monoclinic Hf$_{0.5}$Zr$_{0.5}$O$_{2}$ of space group P21/c doped with Ta at a 12.5% cation-site fraction and N at a 6.25% anion-site fraction, fully relaxed, single Hf$_{14}$Zr$_{14}$Ta$_{4}$O$_{60}$N$_{4}$ SQS
functional: DFT (r2SCAN)
remark: not checked against measurements
energy relative to the polar Pca21 phase: -68.0 meV per formula unit

La-Mo co-doped m-ZrO$_{2}$ (P21/c), 12.5 cat% La and 6.25 cat% Mo, fully relaxed, single Zr$_{26}$La$_{4}$Mo$_{2}$O$_{64}$ SQS
functional: r²SCAN+rVV10
remark: not checked against measurements; the monoclinic phase is strongly distorted
energy relative to the polar Pca21 phase: -17.8 meV per formula unit

antipolar orthorhombic (Pbca) Hf0.5Zr0.5O2 with Sc on 6.25% of the cation sites and W on 3.12% of the cation sites, stress-free, one quasi-random Zr15Hf14Sc2WO64 cell
functional: r²SCAN+rVV10
remark: not checked against measurements
energy relative to the polar Pca21 phase: -14.2 meV per formula unit

antipolar Pbca HfO$_{2}$ co-doped with 6.25% Al on the cation sublattice and 3.12% H on the anion sublattice, fully relaxed, single Hf$_{30}$Al$_{2}$O$_{62}$H$_{2}$ SQS
functional: r²SCAN+rVV10
remark: not checked against measurements
energy relative to the polar Pca21 phase: -0.9 meV per formula unit

O-deficient Mg-doped monoclinic Hf$_{0.5}$Zr$_{0.5}$O$_{2}$ (P21/c), 3.12% of cations replaced by Mg, 1.56% of O sites vacant to balance the dopant and 1.56% more vacant and uncompensated, fully relaxed, single Zr$_{16}$Hf$_{15}$MgO$_{62}$ SQS
functional: DFT (LDA)
remark: not checked against measurements
energy relative to the polar Pca21 phase: -35.2 meV per formula unit

monoclinic (P21/c) Hf0.5Zr0.5O2 with Sr on 3.12% of the cation sites, compensating vacancies on 1.56% of the O sites and uncompensated vacancies on 1.56% of the O sites, stress-free, one quasi-random Zr16Hf15SrO62 cell
functional: DFT (PBEsol)
remark: not checked against measurements
energy relative to the polar Pca21 phase: -37.8 meV per formula unit

vacancy-compensated P42/nmc HfO$_{2}$ with 12.5 cation% Y and 3.12% of the O sites empty (dopants filling adjacent cation layers in sequence, layer normal along c of the polar phase), unstrained Hf$_{28}$Y$_{4}$O$_{62}$ supercell
functional: DFT (PBEsol)
remark: the same calculation in r2SCAN+rVV10 missed its lab check; a more distorted form of the stress-free polar phase is lower; the tetragonal cell is distorted, and is tetragonal only on average
energy relative to the polar Pca21 phase: -26.9 meV per formula unit

tetragonal (P42/nmc) ZrO2 with La on 6.25% of the cation sites and H on 3.12% of the anion sites, stress-free, one quasi-random Zr30La2O62H2 cell
functional: DFT (LDA)
remark: the same calculation in r2SCAN+rVV10 missed its lab check
energy relative to the polar Pca21 phase: 6.4 meV per formula unit

Ca-Nb co-doped m-ZrO$_{2}$ (P21/c), 6.25 cat% Ca and 12.5 cat% Nb, fully relaxed, single Zr$_{26}$Nb$_{4}$Ca$_{2}$O$_{64}$ SQS
functional: r²SCAN+rVV10
remark: not checked against measurements
energy relative to the polar Pca21 phase: -47.3 meV per formula unit

antipolar orthorhombic (Pbca) ZrO2 with Mg on 6.25% of the cation sites and Nb on 12.5% of the cation sites, stress-free, one quasi-random Zr26Nb4Mg2O64 cell
functional: DFT (PBEsol)
remark: not checked against measurements
energy relative to the polar Pca21 phase: -5.7 meV per formula unit

Al-P co-doped m-Hf$_{0.5}$Zr$_{0.5}$O$_{2}$ (P21/c), 6.25 cat% Al and 6.25 cat% P, fully relaxed, single Hf$_{14}$Zr$_{14}$Al$_{2}$P$_{2}$O$_{64}$ SQS
functional: r²SCAN+rVV10
remark: not checked against measurements; a more distorted form of the stress-free monoclinic phase is lower
energy relative to the polar Pca21 phase: -44.7 meV per formula unit

centrosymmetric orthorhombic (Pbcn) HfO$_{2}$ with Sc dopants on 6.25% and V dopants on 6.25% of the metal sites, fully relaxed, single Hf$_{28}$Sc$_{2}$V$_{2}$O$_{64}$ SQS
functional: r²SCAN+rVV10
remark: not checked against measurements
energy relative to the polar Pca21 phase: 25.0 meV per formula unit

La,P co-doped antipolar orthorhombic Pbca Hf$_{0.5}$Zr$_{0.5}$O$_{2}$ with 3.12% La and 3.12% P on the cation sites, fully relaxed, single Hf$_{15}$Zr$_{15}$LaPO$_{64}$ SQS
functional: HSE06 on r²SCAN+rVV10 geometries
remark: not checked against measurements
energy relative to the polar Pca21 phase: 10.3 meV per formula unit

Sc,Mo co-doped antipolar orthorhombic Pbca ZrO$_{2}$ with 6.25% Sc and 3.12% Mo on the cation sites, fully relaxed, single Zr$_{29}$Sc$_{2}$MoO$_{64}$ SQS
functional: DFT (LDA)
remark: not checked against measurements
energy relative to the polar Pca21 phase: -11.2 meV per formula unit

monoclinic (P21/c) Hf0.5Zr0.5O2 with La on 6.25% of the cation sites and P on 6.25% of the cation sites, stress-free, one quasi-random Hf14Zr14La2P2O64 cell
functional: DFT (PBEsol)
remark: not checked against measurements; the polar phase is strongly distorted; a more distorted form of the stress-free polar phase is lower
energy relative to the polar Pca21 phase: -65.1 meV per formula unit

antipolar orthorhombic (Pbca) ZrO2 with Ho on 6.25% of the cation sites and compensating vacancies on 1.56% of the O sites, stress-free, one quasi-random Zr30Ho2O63 cell
functional: DFT (LDA)
remark: not checked against measurements
energy relative to the polar Pca21 phase: -8.6 meV per formula unit

centrosymmetric orthorhombic (Pbcn) HfO$_{2}$ with Mg dopants on 3.12% and Ta dopants on 6.25% of the metal sites, fully relaxed, single Hf$_{29}$Ta$_{2}$MgO$_{64}$ SQS
functional: HSE06 on r²SCAN+rVV10 geometries
remark: not checked against measurements
energy relative to the polar Pca21 phase: -16.2 meV per formula unit

tetragonal (P42/nmc) Hf0.5Zr0.5O2 with Al on 12.5% of the cation sites and Mo on 6.25% of the cation sites, stress-free, one quasi-random Hf13Zr13Al4Mo2O64 cell
functional: DFT (LDA)
remark: the same calculation in r2SCAN+rVV10 missed its lab check; the tetragonal cell is distorted, and is tetragonal only on average
energy relative to the polar Pca21 phase: -49.6 meV per formula unit

Mg,Mo co-doped antipolar orthorhombic Pbca ZrO$_{2}$ with 3.12% Mg and 3.12% Mo on the cation sites, fully relaxed, single Zr$_{30}$MgMoO$_{64}$ SQS
functional: DFT (LDA)
remark: not checked against measurements
energy relative to the polar Pca21 phase: -13.6 meV per formula unit

La-W co-doped m-ZrO$_{2}$ (P21/c), 12.5 cat% La and 6.25 cat% W, fully relaxed, single Zr$_{26}$La$_{4}$W$_{2}$O$_{64}$ SQS
functional: r²SCAN+rVV10
remark: not checked against measurements; the monoclinic phase is strongly distorted
energy relative to the polar Pca21 phase: -27.5 meV per formula unit

monoclinic (P21/c) Hf0.5Zr0.5O2 with Ga on 6.25% of the cation sites and P on 6.25% of the cation sites, stress-free, one quasi-random Hf14Zr14Ga2P2O64 cell
functional: HSE06 on r²SCAN+rVV10 geometries
remark: not checked against measurements
energy relative to the polar Pca21 phase: -75.5 meV per formula unit